Calculated properties

Crystal, Symmetry, Functional, Average volume per atom [Å³/atom]
HfVMo₂, No. 10, r2SCAN, 16